Computed values

Compound & Space group & System & Method & Remark & Result \\
\hline
GeH(GeH₃)(SiH₃)-GeH₃/F⁻ etch reaction (SiGe cluster model, Ge-Ge bond breaking, aqueous) & - & microsolvated by 3 additional H2O, c(etchant) = 1 mol/L, direct path without an adduct & r2SCAN-D4/SMD//B3LYP-D4 & this method missed its lab check; no saddle was found, so a constrained structure stands in for it & free energy of TS1 (forming Ge-F, breaking Ge-Ge) relative to isolated reactants at 25 °C 151.6 kJ/mol \\
wurtzite Zn₀.₆₇Mg₀.₃₃O with lanthanum substituted on 12.5% of cation sites and a compensating cation-vacancy concentration of 6.25% of cation sites & - & unstressed single-domain crystal, disorder represented by a single Zn₂₃Mg₁₆La₆O₄₈ quasirandom cell & r2SCAN & not checked against measurements & piezoelectric coefficient e33 1.36 C/m²; piezoelectric coefficient e31 -0.21 C/m²; piezoelectric coefficient e15 -0.33 C/m²; e31,eff of a substrate-clamped thin film -0.87 C/m² \\
HfCuSi₂ & P4/nmm, No. 129 & cell and coordinates from the r²SCAN meta-GGA & LAK + Boltzmann transport with a constant relaxation time & the same calculation in r2SCAN missed its lab check on Hall coefficients for a constant mean free path & ordinary low-field Hall coefficient R_H for B ∥ a at 295 K (negative for electrons) 4.74 ×10⁻¹⁰ m³/C; ordinary weak-field Hall coefficient at 295 K with the field along the c axis (negative for electron-like carriers) 0.484 ×10⁻¹⁰ m³/C; orientation-averaged normal Hall coefficient at 295 K (low field, negative for n-type conduction) 3.32 ×10⁻¹⁰ m³/C \\
adsorption system of HF on hydroxylated Y₂O₃(111) (bixbyite), 3.1 bridging OH nm^-2 & - & associative (non-dissociative) adsorption at 0.52 nm⁻² & ωB97M-V//r2SCAN+rVV10 & not checked against measurements; at best metastable, as a reacted form is lower in r2SCAN+rVV10; a bond of the surface opens & ΔE_ads (negative means binding) -0.46 eV \\
5-layer stack of WSe2 in AbA CaC AbA BaB AcA stacking & - & sites labeled bottom to top, uppercase for anions and lowercase for cations & rev-vdW-DF2 with spin-orbit coupling & not checked against measurements & valence-band maximum (VBM) at K vs. vacuum above the slab -5.085 eV; layer 1 contribution to the VBM (layers counted from the bottom) 0.00 %; layer 2 contribution to the VBM (layers counted from the bottom) 0.00 %; layer 3 contribution to the VBM (layers counted from the bottom) 0.00 %; layer 4 contribution to the VBM (layers counted from the bottom) 1 %; layer 5 contribution to the VBM (layers counted from the bottom) 99 % \\
lone molybdenum adatom at a close-packed step on Mo(110) whose edge has aluminum in every second site & - & - & transition-state theory on r2SCAN+rVV10 & this method missed its lab check on barriers; the adatom is metastable, as it's lower once it enters or rearranges the surface; the slab's magnetism may be an artefact; the added element's arrangement is assumed & k_terrace per path for hopping (T = 25 °C) 52 s⁻¹; k_terrace per path for hopping (T = 100 °C) 6900 s⁻¹; k_terrace per path for hopping (T = 250 °C) 1.8e+06 s⁻¹; k_terrace per path for hopping (T = 400 °C) 4e+07 s⁻¹ \\
non-crystalline In-Zn oxide of metal composition In:Zn = 1:2 & - & In atom (neighbours O at 2.09, 2.10, 2.12, 2.15 and 2.20 Å; nearest metal Zn at 2.87 Å; 2.54 Å from the defect) at interstitial H (charge 0; as H on metal; nearest metals Zn at 2.2 Å, In at 2.5 Å, In at 2.6 Å, In at 2.9 Å and Zn at 3.0 Å) & r2SCAN & a learned potential made the glass; the structure isn't a minimum in HSE06; this form is never the stable one in HSE06 & local s spin magnetization inside the PAW sphere -0.004 electrons; p component of the local spin magnetization in the PAW sphere -0.004 electrons; on-site d spin population (PAW sphere) 0.002 electrons \\
L12 Al3Sc(111) / 4 atomic planes of hcp Ru(0001) / L12 Al3Sc(111) junction & - & bottom-to-top order, 3:13:3 commensurate interface supercell (surface cells per layer), max. strain 1.8%, layer-to-layer twist of close-packed rows 16°, then 16°, top and bottom electrodes aligned & r2SCAN & this method missed its lab check; an idealized interface & W_ad of the Ru/upper Al₃Sc interface 3.90 J/m^2 \\
hydroxylated m-HfO₂(-111) with terminal and bridging OH coverages of 2.3 and 2.3 nm⁻² & - & C atom (bonded to 3 H and O) of intact adsorbed SiMe3(OMe), adsorbate coverage of 0.76 per nm² & r2SCAN ΔSCF on r2SCAN+rVV10 geometries & its lab check passed, but had no case like this; at best metastable, as a reacted form is lower & C 1s binding energy (referenced to the vacuum level of the adsorbate-free surface, calibrated to one measured line) 291.83 eV \\
4H-SiC (P63mc) with B on 2.78% of the Si sites (1.3×10²¹ cm⁻³) & - & periodic array of neutral dopants, site beside 4 C (hexagonal), at the undoped r2SCAN lattice, site symmetry 3m, no spin-orbit coupling & LAK on r2SCAN geometries & the same calculation in HSE06 missed its lab check; another form is close in energy, and other methods may prefer it & optical effective mass of the undoped host at the same hole concentration in the rigid-band approximation 1.06 m_e; unscreened Drude plasma frequency of the pure host with equivalent rigid-band hole doping 1.32 eV \\
threefold-coordinated Si atom bonded to two Si and one O, close to the HfO₂/Si(001) interface & - & 0.6 Å into the Si from interface 2, the lower (001) face of Si against HfO2, total charge +1, reaction: Si-H + H on an anion → bare Si + H2 & HISS & one path at one site in one model; the reactants have a lower arrangement; the same calculation in HSE06 missed its lab check & forward energy barrier 1.77 eV; energy change of the reaction (products minus reactants) 1.65 eV \\
beta-Si₃N₄ & P6₃/m, No. 176 & substitutional Zr impurity at the Si site (Zr_Si), charge-neutral & HSE06 & its small supercell probably lowers the symmetry & minimum principal value of the onsite force-constant tensor Φ_ii of the zirconium atom 26.2 eV/Å²; intermediate principal value of the onsite force-constant tensor Φ_ii of the zirconium atom 33.0 eV/Å²; on-site force constant of Zr along the stiffest direction 40.2 eV/Å² \\